{"formula": "Sc4AlN5", "sg": "Immm", "case": "(010) surface, 6.7 Å film", "xc": "RPBE", "ionization energy [eV]": 3.3}
{"formula": "monoclinic CaO6V2 (110) surface", "sg": "C2/m, no. 12", "case": "3.4 Å film", "xc": "GGA-PBE", "ionization energy [eV]": 7.1}
{"formula": "Ge2SiN4", "sg": "P21/m", "case": "(010) surface, 6.1 Å film", "xc": "LDA", "ionization energy [eV]": 6.3}
{"formula": "trigonal CaGaGeH (11-20) surface", "sg": "P3m1, no. 156", "case": "6.2 Å film", "xc": "optB86b-vdW", "ionization energy [eV]": 4.2}
{"formula": "Al2AsBi", "sg": "P3m1", "case": "(11-20) surface, 12.8 Å film", "xc": "AM05", "ionization energy [eV]": 4.2}
{"formula": "rutile ZnF2", "sg": "P42/mnm", "case": "(110) surface, 13.6 Å film", "xc": "PBE+D3(BJ)", "ionization energy [eV]": 8.2}
{"formula": "trigonal As2In3Sb (11-20) surface", "sg": "P3m1, no. 156", "case": "6.6 Å film", "xc": "LDA", "ionization energy [eV]": 4.9}
{"formula": "4H-CSi (10-10) surface", "case": "10.7 Å film, hydrogen-capped", "xc": "HSE06@PBE", "ionization energy [eV]": 5.6}
{"formula": "BiSbTe3", "case": "sheet", "xc": "GGA-PBE", "remark": "doubtful", "ionization energy [eV]": 5.2}
{"formula": "monoclinic ordered Ge0.5Si0.5O2 (010) surface", "sg": "Pc, no. 7", "case": "5.1 Å film", "xc": "PBE+D3", "ionization energy [eV]": 8.3}
{"formula": "monoclinic AlCu3In2O6 (100) surface", "sg": "C2/m, no. 12", "case": "14.3 Å film", "xc": "LDA", "ionization energy [eV]": 6.1}
{"formula": "rock-salt MgO (001) surface", "case": "6.3 Å film", "xc": "HSE06@PBE", "ionization energy [eV]": 6.5, "experiment": "MgO (Fm-3m): ionisation energy = 6.7 eV (MIES)"}